First-principles data

| formula | space group | case | functional | result |
|---|---|---|---|---|
| CuInO | P1 | - | DFT (r2SCAN) | ρ 7.89 g/cm³; signed distance to the hull of all other phases (positive above) 67 meV/atom; E_coh per atom 4.02 eV per atom; density of states at the Fermi level 0.13 per eV per atom |
| YAgTeS | P3m1 | - | r2SCAN+rVV10 | ΔHf -1.30 eV per atom |
| Nb₂MnB₄ (017) surface | Immm | - | DFT (r2SCAN) | vacuum work function 4.34 eV |
| Ta2Ni3CuGa2 | Pn-3m | compare: mixture | PBEsol against the same mixture relaxed again | PBEsol energy relative to the mixture of competing phases 65 meV/atom |
| HfCo₃ | R3̄m | - | DFT (r2SCAN) | μ0H_a (r2SCAN, self-consistent) 4.9 T; magnetic hardness parameter κ (self-consistent r2SCAN) 1.73; self-consistent r2SCAN energy-product limit 134 kJ/m³; magnetization μ_0M (r2SCAN) 0.82 T |
| CsNiCoF₆ | Imma | - | r2SCAN+U | ΔHf -2.48 eV per atom |
| BaSn2S2 | P-3m1 | start: HSE06 | G0W0 from HSE06 with spin-orbit coupling | G0W0 class margin 0.00 eV; E_inv (G0W0, negative for inverted bands) 0.00 eV; persistent inversion energy in the single-shot GW approximation 0.00 eV |
| CaZnSnN2 | P4/nmm | - | DFT (r2SCAN) | computed electronic band gap 0.00 eV |